Within DFT-r2SCAN, a neutral Y vacancy in Y2Pt2Bi (P4/mbm) (30-atom cell, from the pure elements) is found to have an E_form of 4.05 eV. a CaPtH4(100) slab (Immm) (film 3.9 angstroms in thickness) was studied in DFT-HSE06, where its calculated smallest direct gap equals 3.635 eV.